DFT results

rhombohedral CaCd2Se5Zn2 (R3m, no. 160) by GGA-PBEsol → atomic volume 26.8 A^3/atom
In2CrN3 (C2/m) by GGA-PBEsol → net magnetization 0.00 μB per atom